DFT results

Y3Au2Si4 in C2/m by r2SCAN meta-GGA => mean ε2 over 800–2500 nm (interband only, no Drude term) 24
La2MoO4(SeO3)2 in P-1, #2 by r2SCAN meta-GGA => band-gap shift per unit pressure -19.4 meV/GPa, computed dE_g/d ln V 1.21 eV, computed logarithmic volume derivative of the minimum direct bandgap 1.07 eV, bulk modulus B 62.4 GPa